| compound | case | functional | remark | shortest W–W bond length [Å] | maximum W–W bond length [Å] | shortest surface–adsorbate W–F distance [Å] | distance from W to its farthest bonded F neighbour in the adsorbate [Å] |
|---|---|---|---|---|---|---|---|
| bare W(110) | surface W atom (bonded to 10 W, and to 2 F of the adsorbate; level with the adsorbate-free surface's top heavy atom) beside reacted SF6 (split into FS (on W) and 5 × F (on W)), coverage 0.88 per nm² | r2SCAN+rVV10 | other products may be lower | 2.66 | 3.28 | 2.11 | 2.37 |